freestanding Hf0.5Zr0.5O2 membrane with (011) faces and 4 cation layers, derived from the polar oIII polymorph (Pca2_1), polar direction c, Hf/Zr/Hf/Zr plane sequence, per 37 Å² cell the positive face gains 1 F⁻ and the negative face has as many O replaced with F
functional: r2SCAN+rVV10
remark: not checked against measurements; the k-mesh can miss a band edge
ionisation energy (polarization's positive face): 8.39 eV
ionisation energy (polarization's negative face): 6.52 eV
electron affinity (polarization's positive face): 4.09 eV
electron affinity (polarization's negative face): 2.22 eV
calculated band gap (counting any surface states): 4.3 eV

freestanding ZrO2 membrane with (100) faces and 6 cation layers, derived from the polar oIII polymorph (Pca2_1), c as the polar axis, uptake of 1 HF per surface in a 26 Å² cell
functional: one-shot HSE06 on r2SCAN+rVV10 orbitals and geometries
remark: not checked against measurements; sensitive to the arrangement of H; the k-mesh can miss a band edge
ionisation energy (mean of both faces): 8.76 eV
electron affinity (mean of both faces): 3.04 eV
calculated band gap (counting any surface states): 5.7 eV

a free-standing (010) film of 6 cation layers cut from polar orthorhombic (Pca21) HfO2, polar axis c, in-plane lattice relaxed, with areas as cut, bare
functional: HSE06 on r2SCAN+rVV10 geometries
remark: not checked against measurements; the k-mesh can miss a band edge
ionisation energy (mean of both faces): 8.21 eV
electron affinity (mean of both faces): 2.84 eV
calculated band gap (counting any surface states): 5.4 eV